Simulation summary

Ga$_3$PAs$_2$ [P3m1] by GFN1-xTB (tight binding) => G$_{VRH}$ 30.52 GPa, polycrystalline Young's modulus (Hill) 78.40 GPa, elastic stiffness coefficient c$_{11}$ 106.1 GPa, elastic stiffness coefficient c$_{12}$ 43.90 GPa, elastic stiffness coefficient c$_{13}$ 33.47 GPa, elastic stiffness coefficient c$_{33}$ 111.6 GPa